First-principles data

We ran Boltzmann transport in two models of scattering (r2SCAN's bands fitted to HSE06's, with spin-orbit coupling) on SnHgCuAgTe$_{4}$ (space group I-4, tetragonal) and found that its two-signed Seebeck coefficient at 300 K is -155 μV/K. We ran Boltzmann transport in two models of scattering (r2SCAN's bands fitted to HSE06's, with spin-orbit coupling) on La2GeS (space group I41/amd) (temperature: 300, bands: hse06, doping: 20) and found that its two-signed Seebeck coefficient at 300 K is -3 μV/K.